Calculated properties

PBEsol predicts that Co3Sn4 [R-3m] has a bulk modulus K of 123 GPa.
Stillinger-Weber (force field) gives Zn6Cd4SeS3Te6 [Cm] a bulk modulus K of 61 GPa.
PBEsol predicts that VTaSi [Pnma] has a bulk modulus K of 221 GPa.
rVV10 gives Pt2SnO6 [C2/m] a bulk modulus K of 84 GPa.